## Cl12CsPt2Rb3 (P-4m2, no. 115)
DFT-PBE results
remark: doubtful
conduction-band effective mass: 0.90 m_0

## In2TeSe (R3m)
PBEsol+D3(BJ) results
remark: doubtful: the gap is so narrow that the bands may be inverted
conduction-band effective mass: 0.07 m_0

## GaInS3(11-20) surface (R3c, no. 161), thickness t = 9.5 Å
DFT-PBEsol results
surface energy: 0.44 J/m^2

## BiSbSe2Te (R3m), sheet, 1 layer
DFT (LDA) results
cleavage energy Ecl: 0.33 J/m^2

## MoN (P63/mmc, no. 194), niobium-for-molybdenum substitution (Nb_Mo) (site 2 of 2), 1 out of 16
DFT-PBEsol results
remark: doubtful: it includes the strain energy of another functional's geometry
substitution energy E_sub: -1.42 eV

## C4HfNb2V (R3m, no. 160), neutral vacant vanadium site (Va_V), 32-atom cell, chemical potentials of the pure elements
MACE-MPA-0 (machine-learned potential) results
energy of formation: 5.12 eV

## BN (P-6m2, no. 187), two-dimensional crystal, layer count 1
DFT-PBEsol results
CBM depth below vacuum: 1.45 eV
experiment: BN (cubic, F-43m): electron affinity = -0.3 eV

## CoFe2Pt(001) surface (Cmcm, no. 63), thickness t = 6.1 Å
WC results
remark: doubtful: it includes the strain energy of another functional's geometry
surface energy: 2.29 J/m^2

## Cd2Sb2Sr(11-20) surface (P-3m1, no. 164), thickness t = 7.1 Å
DFT-PBEsol results
surface energy: 0.56 J/m^2

## AuPdSn8 (C222, no. 21)
PET-OMAD-S (machine-learned potential) results
formation energy per atom: -0.21 eV per atom

## RhSi(010) surface (P21/c, no. 14), thickness t = 6.9 Å
DFT-PBE results
surface energy: 1.68 J/m^2

## Al8MoTi3 (Imm2, no. 44), gallium-for-aluminum substitution (Ga_Al) (site 5 of 8), 6.25% Ga substitution
DFT-PBEsol results
remark: doubtful: the cells may differ in a second way, such as a distortion that only some of them made, so their differences needn't come from the stated change
near-Fermi-level density of states (DOS, window half-width ≈ 0.4 eV): 0.545 states/eV per atom